Relaxed structures from a DFT study of interstitial Ni at the As core of the Lomer edge dislocation in GaAs (F-43m)

They can include metastable forms and reference structures, such as a clean host or a free molecule. Learned potentials proposed many of the starting structures, and made any amorphous part.

The defect in the dipole's cell (As280Ga280Ni, charge +1, net moment 0.6 μB), relaxed in r2SCAN:
561
Lattice="19.9079 -20.1493 -2.0116 19.9108 20.1493 1.9971 0 0 16.0337" pbc="T T T"
Ga 19.954 -17.999 -0.01
As 22.046 -16.563 -0.012
As 18.076 -16.508 -0.01
Ga 20.441 -12.251 -0.012
Ga 24.429 -12.289 -0.015
Ga 16.546 -12.143 -0.009
Ga 12.632 -11.979 -0.007
As 26.507 -10.892 -0.019
As 18.531 -10.755 -0.01
As 22.452 -10.816 -0.014
As 10.616 -10.673 -0.005
As 14.638 -10.678 -0.009
Ga 8.628 -6.675 -0.003
Ga 12.6 -6.675 -0.008
Ga 16.503 -6.565 -0.009
Ga 20.371 -6.478 -0.009
Ga 24.382 -6.464 -0.005
Ga 28.465 -6.363 0.011
Ga 32.593 -6.374 -0.008
As 10.616 -5.364 -0.004
As 6.724 -5.225 -0.003
As 14.507 -5.224 -0.006
As 18.358 -5.037 -0.008
As 22.317 -5.025 -0.005
As 26.353 -4.958 0.01
As 34.712 -4.979 -0.014
As 30.542 -4.837 0.009
Ga 9.394 -1.24 -0.005
Ga 11.827 -1.242 -0.003
Ga 5.552 -0.823 -0.003
Ga 15.674 -0.822 -0.006
Ga 1.546 -0.741 -0.003
Ga 19.687 -0.74 -0.007
Ga 23.723 -0.692 -0.004
Ga 37.339 -0.694 -0.02
Ga 27.844 -0.648 0.045
Ga 33.267 -0.61 -0.03
As 19.565 -19.399 1.995
Ga 18.293 -15.093 1.995
Ga 22.258 -15.141 1.993
As 20.329 -13.672 1.993
As 24.346 -13.739 1.991
As 16.475 -13.519 1.996
Ga 18.532 -9.363 1.995
Ga 22.451 -9.374 1.991
Ga 26.488 -9.411 1.985
Ga 10.616 -9.332 1.999
Ga 14.63 -9.334 1.995
As 8.608 -8.017 2.002
As 12.626 -8.016 1.997
As 16.579 -7.933 1.996
As 20.469 -7.903 1.994
As 24.456 -7.939 1.99
As 28.497 -7.903 1.982
Ga 10.608 -4.034 2
Ga 6.84 -3.866 2.002
Ga 14.382 -3.865 1.997
Ga 18.15 -3.626 1.996
Ga 22.104 -3.596 1.999
Ga 26.164 -3.509 2.027
Ga 34.906 -3.522 1.982
Ga 30.755 -3.415 2.035
As 8.787 -2.516 1.997
As 12.435 -2.516 2.003
As 5.121 -2.213 2.002
As 16.104 -2.212 1.999
As 20.03 -2.143 2
As 24.015 -2.108 2.004
As 37.035 -2.111 1.988
As 32.938 -2.015 1.982
Ga 8.182 1.909 1.999
Ga 13.036 1.909 2
Ga 4.056 2.099 2.001
Ga 17.164 2.1 1.997
Ga 21.173 2.154 1.993
Ga 35.929 2.213 1.988
Ga 25.081 2.252 1.97
Ga 28.787 2.69 2
Ga 32.251 2.67 2.003
As 10.611 3.107 1.999
As 6.241 3.467 1.998
As 14.981 3.465 2
As 19.082 3.587 1.998
As 23.034 3.668 1.988
As 26.763 3.941 1.991
As 34.274 3.927 1.994
As 30.527 4.279 1.992
Ga 8.6 7.718 1.999
Ga 12.631 7.717 1.998
Ga 16.708 7.86 1.998
Ga 20.696 7.901 1.996
Ga 24.594 8.007 1.994
Ga 28.511 8.169 1.994
As 10.617 9.243 1.998
As 14.632 9.258 1.994
As 18.685 9.334 1.998
As 22.609 9.394 1.996
As 26.505 9.471 1.995
Ga 24.64 13.582 1.996
Ga 16.775 13.673 1.996
Ga 20.776 13.668 1.997
As 18.831 15.12 1.997
As 22.786 15.11 1.996
As 28.111 -1.986 2.146
Ga 19.954 -17.999 4.001
As 22.045 -16.563 3.998
As 18.076 -16.507 3.999
Ga 20.441 -12.251 3.999
Ga 24.429 -12.288 3.998
Ga 16.546 -12.143 4
Ga 12.632 -11.979 4.003
As 26.506 -10.891 3.998
As 18.531 -10.755 4
As 22.452 -10.815 3.998
As 10.616 -10.673 4.004
As 14.638 -10.678 4.001
Ga 8.628 -6.676 4.006
Ga 12.599 -6.676 4.001
Ga 16.499 -6.566 4
Ga 20.363 -6.481 3.999
Ga 24.359 -6.489 3.999
Ga 28.422 -6.443 3.997
Ga 32.687 -6.425 4
As 10.616 -5.364 4.005
As 6.725 -5.225 4.006
As 14.504 -5.224 4.003
As 18.352 -5.037 4.001
As 22.306 -5.031 4
As 26.326 -5.003 3.998
As 30.538 -5.037 3.992
As 34.743 -4.967 3.996
Ni 29.511 -2.928 3.988
Ga 9.391 -1.241 4.003
Ga 11.824 -1.242 4.006
Ga 5.552 -0.822 4.006
Ga 15.663 -0.821 4.003
Ga 1.549 -0.74 4.007
Ga 19.663 -0.736 4.002
Ga 23.67 -0.684 4
Ga 37.342 -0.691 3.994
Ga 33.266 -0.614 3.997
Ga 27.594 -0.479 4
As 7.746 0.528 4.003
As 13.473 0.526 4.006
As 3.68 0.697 4.006
As 17.535 0.7 4.003
As 21.546 0.759 4.002
As 35.446 0.825 3.993
As 25.483 0.921 4.002
As 29.245 1.35 3.998
As 31.745 1.316 3.996
Ga 10.613 4.634 4.004
Ga 6.402 4.91 4.004
Ga 14.821 4.908 4.005
Ga 18.873 5.009 4.004
Ga 22.836 5.069 4.002
Ga 26.675 5.307 4
Ga 34.372 5.304 3.994
Ga 30.526 5.577 3.997
As 8.58 6.213 4.003
As 12.647 6.213 4.004
As 16.787 6.409 4.005
As 20.801 6.483 4.004
As 24.662 6.635 4.001
As 28.515 6.837 3.998
As 32.535 6.838 3.995
Ga 10.618 10.741 4.006
Ga 14.652 10.742 3.998
Ga 18.689 10.776 4.003
Ga 22.61 10.785 4.002
Ga 26.512 10.815 4
As 16.684 12.214 4.001
As 20.672 12.245 4.001
As 24.563 12.214 4
As 12.646 12.259 3.996
Ga 19.04 16.55 4.001
Ga 22.988 16.521 4.001
As 21.108 18.004 3.999
As 28.113 -1.989 5.853
As 19.563 -19.399 6.006
Ga 18.294 -15.093 6.004
Ga 22.259 -15.141 6.003
As 20.329 -13.672 6.003
As 24.346 -13.739 6.003
As 16.474 -13.521 6.003
Ga 18.532 -9.363 6.005
Ga 22.451 -9.374 6.005
Ga 26.488 -9.41 6.01
Ga 10.616 -9.332 6.009
Ga 14.63 -9.334 6.005
As 8.608 -8.016 6.011
As 12.626 -8.017 6.006
As 16.579 -7.933 6.006
As 20.469 -7.903 6.005
As 24.456 -7.939 6.007
As 28.497 -7.902 6.013
Ga 10.608 -4.033 6.008
Ga 6.84 -3.865 6.011
Ga 14.382 -3.864 6.006
Ga 18.15 -3.626 6.005
Ga 22.104 -3.596 6.001
Ga 26.162 -3.51 5.97
Ga 34.904 -3.52 6.01
Ga 30.747 -3.415 5.953
As 8.787 -2.515 6.007
As 12.435 -2.516 6.011
As 5.121 -2.213 6.01
As 16.104 -2.211 6.007
As 20.03 -2.142 6.003
As 24.014 -2.108 5.997
As 37.034 -2.111 6
As 32.932 -2.017 6.008
Ga 8.181 1.909 6.009
Ga 13.036 1.909 6.011
Ga 4.056 2.1 6.011
Ga 17.164 2.1 6.009
Ga 21.173 2.154 6.011
Ga 35.929 2.213 5.998
Ga 25.08 2.252 6.033
Ga 28.787 2.69 5.996
Ga 32.251 2.671 5.989
As 10.611 3.107 6.01
As 6.24 3.467 6.008
As 14.981 3.465 6.011
As 19.082 3.587 6.01
As 23.033 3.669 6.018
As 26.762 3.94 6.008
As 34.275 3.927 5.995
As 30.526 4.279 6.002
Ga 8.597 7.716 6.009
Ga 12.633 7.716 6.009
Ga 16.707 7.86 6.01
Ga 20.696 7.901 6.01
Ga 24.594 8.007 6.008
Ga 28.511 8.169 6.003
As 10.617 9.238 6.009
As 14.632 9.26 6.009
As 18.685 9.334 6.009
As 22.609 9.394 6.007
As 26.505 9.471 6.005
Ga 24.643 13.581 6.006
Ga 16.791 13.667 6.008
Ga 20.782 13.666 6.007
As 18.84 15.12 6.006
As 22.79 15.11 6.005
Ga 19.954 -18 8.01
As 22.046 -16.563 8.008
As 18.078 -16.507 8.009
Ga 20.441 -12.251 8.009
Ga 24.43 -12.288 8.01
Ga 16.546 -12.144 8.008
Ga 12.632 -11.981 8.013
As 26.507 -10.891 8.014
As 18.531 -10.756 8.009
As 22.453 -10.816 8.01
As 10.617 -10.673 8.014
As 14.638 -10.679 8.01
Ga 8.628 -6.674 8.015
Ga 12.601 -6.675 8.01
Ga 16.503 -6.564 8.009
Ga 20.371 -6.478 8.008
Ga 24.381 -6.464 8.002
Ga 28.465 -6.362 7.985
Ga 32.593 -6.373 8.002
As 10.617 -5.363 8.013
As 6.724 -5.224 8.015
As 14.507 -5.224 8.011
As 18.358 -5.037 8.009
As 22.316 -5.025 8.005
As 26.352 -4.958 7.987
As 34.712 -4.977 8.005
As 30.541 -4.835 7.982
Ga 9.394 -1.24 8.012
Ga 11.827 -1.242 8.015
Ga 5.551 -0.822 8.015
Ga 15.674 -0.822 8.012
Ga 1.546 -0.74 8.017
Ga 19.687 -0.74 8.01
Ga 23.723 -0.692 8.006
Ga 37.339 -0.693 8.008
Ga 27.841 -0.648 7.954
Ga 33.264 -0.611 8.019
As 7.746 0.527 8.013
As 13.479 0.525 8.015
As 3.679 0.697 8.015
As 17.55 0.696 8.012
As 21.579 0.751 8.01
As 25.622 0.817 7.993
As 35.448 0.826 8.005
As 29.287 1.331 7.99
As 31.776 1.338 7.997
Ga 10.613 4.634 8.014
Ga 6.403 4.91 8.014
Ga 14.822 4.908 8.015
Ga 18.876 5.008 8.015
Ga 22.835 5.068 8.024
Ga 26.681 5.307 8.012
Ga 34.371 5.301 8
Ga 30.528 5.576 8.007
As 8.58 6.213 8.014
As 12.648 6.213 8.015
As 16.789 6.408 8.016
As 20.802 6.483 8.018
As 24.665 6.632 8.013
As 28.519 6.838 8.009
As 32.537 6.837 8.005
Ga 10.618 10.741 8.012
Ga 14.653 10.741 8.019
Ga 18.69 10.776 8.015
Ga 22.61 10.785 8.013
Ga 26.513 10.815 8.01
As 16.685 12.214 8.015
As 20.673 12.245 8.012
As 24.563 12.214 8.01
As 12.646 12.257 8.023
Ga 22.988 16.522 8.01
Ga 19.039 16.55 8.011
As 21.108 18.004 8.009
As 19.557 -19.402 10.012
Ga 18.295 -15.092 10.012
Ga 22.26 -15.141 10.013
As 20.331 -13.671 10.013
As 24.348 -13.738 10.014
As 16.475 -13.52 10.013
Ga 18.535 -9.362 10.013
Ga 22.46 -9.365 10.01
Ga 26.504 -9.384 10.007
Ga 30.524 -9.392 10.007
Ga 10.617 -9.33 10.016
Ga 14.633 -9.332 10.013
As 8.609 -8.015 10.019
As 12.628 -8.015 10.015
As 16.582 -7.932 10.014
As 20.474 -7.9 10.013
As 24.467 -7.922 10.009
As 28.515 -7.857 10.001
Ga 10.61 -4.032 10.017
Ga 6.838 -3.864 10.02
Ga 14.388 -3.863 10.014
Ga 18.164 -3.625 10.013
Ga 22.134 -3.594 10.01
Ga 26.224 -3.519 10.003
Ga 34.839 -3.52 10.009
Ga 30.534 -3.355 10.002
As 8.787 -2.515 10.015
As 12.439 -2.516 10.02
As 5.116 -2.214 10.019
As 16.113 -2.213 10.015
As 20.05 -2.145 10.013
As 24.061 -2.114 10.009
As 36.998 -2.116 10.007
As 28.23 -2.026 9.992
As 32.838 -2.022 10.009
Ga 8.182 1.909 10.018
Ga 13.042 1.908 10.019
Ga 4.056 2.099 10.02
Ga 17.174 2.097 10.017
Ga 21.19 2.147 10.016
Ga 25.132 2.195 10.006
Ga 35.932 2.212 10.009
Ga 28.794 2.663 10.004
Ga 32.262 2.676 10.004
As 10.614 3.106 10.019
As 6.241 3.467 10.018
As 14.988 3.463 10.02
As 19.095 3.583 10.018
As 23.07 3.636 10.014
As 26.774 3.924 10.009
As 34.282 3.931 10.006
As 30.524 4.268 10.006
Ga 8.6 7.718 10.019
Ga 12.631 7.718 10.019
Ga 16.709 7.86 10.021
Ga 20.697 7.9 10.022
Ga 24.597 8.006 10.017
Ga 28.513 8.169 10.014
As 10.617 9.243 10.02
As 14.633 9.258 10.023
As 18.686 9.334 10.021
As 22.61 9.393 10.017
As 26.507 9.471 10.015
Ga 24.64 13.583 10.014
Ga 16.774 13.675 10.018
Ga 20.775 13.669 10.016
As 18.83 15.121 10.014
As 22.786 15.111 10.013
Ga 19.954 -18.001 12.015
As 22.045 -16.565 12.014
As 18.078 -16.508 12.014
Ga 24.436 -12.279 12.014
Ga 20.445 -12.247 12.015
Ga 16.547 -12.144 12.018
Ga 12.633 -11.981 12.017
As 26.515 -10.874 12.014
As 18.533 -10.755 12.017
As 22.457 -10.809 12.015
As 10.618 -10.673 12.019
As 14.639 -10.679 12.016
Ga 8.628 -6.674 12.023
Ga 12.601 -6.674 12.018
Ga 16.505 -6.563 12.017
Ga 20.375 -6.476 12.016
Ga 24.384 -6.464 12.015
Ga 28.472 -6.369 12.014
Ga 32.584 -6.374 12.014
As 10.617 -5.363 12.021
As 6.723 -5.224 12.023
As 14.508 -5.224 12.019
As 18.361 -5.036 12.017
As 22.322 -5.024 12.017
As 26.36 -4.967 12.015
As 34.698 -4.975 12.013
As 30.531 -4.848 12.012
Ga 9.395 -1.24 12.02
Ga 11.829 -1.242 12.023
Ga 5.55 -0.823 12.023
Ga 15.679 -0.823 12.019
Ga 1.541 -0.742 12.024
Ga 19.695 -0.742 12.018
Ga 23.733 -0.7 12.017
Ga 37.328 -0.696 12.011
Ga 27.823 -0.629 12.017
Ga 33.24 -0.619 12.012
As 7.746 0.526 12.02
As 13.483 0.524 12.023
As 3.676 0.695 12.023
As 17.556 0.694 12.02
As 21.589 0.746 12.019
As 25.627 0.816 12.018
As 35.436 0.821 12.01
As 29.288 1.334 12.014
As 31.775 1.343 12.013
Ga 10.615 4.635 12.023
Ga 6.405 4.911 12.022
Ga 14.825 4.908 12.023
Ga 18.881 5.006 12.022
Ga 22.852 5.048 12.019
Ga 26.683 5.294 12.016
Ga 34.372 5.303 12.012
Ga 30.525 5.564 12.014
As 8.582 6.215 12.024
As 12.649 6.213 12.024
As 16.792 6.406 12.024
As 20.814 6.472 12.021
As 24.67 6.625 12.018
As 28.518 6.831 12.015
As 32.532 6.831 12.012
Ga 14.642 10.757 12.021
Ga 18.685 10.781 12.022
Ga 22.609 10.787 12.019
Ga 26.513 10.817 12.018
As 16.68 12.219 12.022
As 20.67 12.247 12.02
As 24.562 12.216 12.018
As 12.634 12.28 12.019
Ga 22.979 16.522 12.018
Ga 19.015 16.553 12.019
As 21.094 18.003 12.017
As 19.563 -19.4 14.019
Ga 18.294 -15.093 14.019
Ga 22.259 -15.141 14.017
As 20.329 -13.672 14.018
As 24.347 -13.739 14.014
As 16.474 -13.521 14.022
Ga 18.535 -9.361 14.02
Ga 22.46 -9.365 14.02
Ga 26.505 -9.384 14.021
Ga 30.525 -9.392 14.021
Ga 10.616 -9.332 14.024
Ga 14.631 -9.333 14.02
As 8.608 -8.016 14.027
As 12.627 -8.017 14.022
As 16.582 -7.933 14.021
As 20.474 -7.9 14.02
As 24.467 -7.922 14.021
As 28.516 -7.858 14.028
Ga 10.61 -4.033 14.025
Ga 6.838 -3.864 14.028
Ga 14.388 -3.863 14.023
Ga 18.164 -3.625 14.022
Ga 22.135 -3.594 14.023
Ga 26.225 -3.519 14.028
Ga 34.84 -3.52 14.016
Ga 30.535 -3.357 14.024
As 8.787 -2.515 14.023
As 12.439 -2.516 14.028
As 5.116 -2.214 14.027
As 16.113 -2.213 14.024
As 20.051 -2.145 14.024
As 24.061 -2.113 14.026
As 36.999 -2.116 14.014
As 28.231 -2.026 14.04
As 32.839 -2.023 14.015
Ga 8.183 1.909 14.025
Ga 13.042 1.907 14.026
Ga 4.056 2.099 14.026
Ga 17.174 2.097 14.024
Ga 21.19 2.147 14.022
Ga 25.132 2.196 14.03
Ga 35.932 2.212 14.01
Ga 28.794 2.664 14.023
Ga 32.261 2.675 14.023
As 10.614 3.105 14.025
As 6.242 3.466 14.025
As 14.988 3.462 14.027
As 19.095 3.582 14.025
As 23.07 3.636 14.025
As 26.774 3.924 14.022
As 34.282 3.931 14.017
As 30.524 4.268 14.021
Ga 8.601 7.726 14.025
Ga 12.629 7.724 14.025
Ga 16.705 7.865 14.025
Ga 20.696 7.9 14.02
Ga 24.597 8.006 14.019
Ga 28.513 8.169 14.017
As 10.615 9.253 14.025
As 14.628 9.267 14.025
As 18.685 9.334 14.023
As 22.61 9.393 14.021
As 26.507 9.471 14.02
Ga 24.639 13.584 14.022
Ga 16.766 13.68 14.024
Ga 20.772 13.67 14.023
As 18.825 15.122 14.023
As 22.783 15.111 14.022
As 7.746 0.526 16.028
As 13.479 0.524 16.032
As 3.679 0.696 16.031
As 17.55 0.696 16.029
As 21.58 0.75 16.028
As 25.622 0.817 16.043
As 35.449 0.826 16.014
As 29.286 1.333 16.038
As 31.775 1.336 16.029
Ga 10.614 4.635 16.028
Ga 6.404 4.911 16.028
Ga 14.822 4.909 16.028
Ga 18.876 5.008 16.026
Ga 22.836 5.068 16.016
Ga 26.681 5.307 16.02
Ga 34.37 5.301 16.023
Ga 30.528 5.576 16.021
As 8.582 6.215 16.027
As 12.647 6.214 16.027
As 16.789 6.408 16.027
As 20.802 6.483 16.023
As 24.665 6.632 16.022
As 28.519 6.838 16.022
As 32.537 6.837 16.019
Ga 14.643 10.757 16.029
Ga 18.687 10.778 16.027
Ga 22.609 10.785 16.025
Ga 26.513 10.816 16.024
As 16.681 12.217 16.026
As 20.67 12.246 16.026
As 24.562 12.214 16.025
As 12.634 12.279 16.031
Ga 22.979 16.522 16.026
Ga 19.016 16.552 16.027
As 21.095 18.002 16.025
